* AlMo(BO3)2 (space group R-3): r2SCAN+U shear modulus 117 GPa, Young's modulus 297 GPa
* Fe5 Nb4 Sb4 (space group P-43m): r²SCAN shear modulus 78 GPa, Young's modulus 201 GPa
* Ba2 Br1 Na1 O6 (space group Fm-3m): r²SCAN shear modulus 55 GPa, Young's modulus 137 GPa
* Cu1 Hf1 Mo1 S4 (space group Imma): r²SCAN shear modulus 37 GPa, Young's modulus 98 GPa
* LuInF6 (space group Fm-3m): r²SCAN shear modulus 36 GPa, Young's modulus 95 GPa
* Ga1 Mn2 Na2 Te5 (space group C2): r²SCAN shear modulus 7 GPa, Young's modulus 18 GPa
* cryolite-type Na3NiF6: r²SCAN shear modulus 24 GPa, Young's modulus 63 GPa
* Si4 Ta5 (space group Pnma): r²SCAN shear modulus 92.5 GPa, Young's modulus 243 GPa
* Co2 Li1 Mn2 Sb2 (space group P-4m2): r²SCAN shear modulus 66 GPa, Young's modulus 161 GPa
* N4 Ta3 Ti1 (space group Pm-3m): r²SCAN shear modulus 144 GPa, Young's modulus 380 GPa
* As8 Co1 Ru3 (space group P2/m): r²SCAN shear modulus 112 GPa, Young's modulus 269 GPa
* O5 Y2 Zr1 (space group Pnma): r²SCAN shear modulus 104 GPa, Young's modulus 263 GPa
* Fe3 Li2 N3 (space group P1): r²SCAN shear modulus 54 GPa, Young's modulus 140 GPa
* ScAl3Mo4O12 (space group R-3): r2SCAN+U shear modulus 95 GPa, Young's modulus 248 GPa
* Mn6 O12 U1 (space group P-1): r²SCAN shear modulus 58 GPa, Young's modulus 149 GPa
* Ca1 Fe1 O3 (space group P63/mmc): r2SCAN+U shear modulus 55 GPa, Young's modulus 146 GPa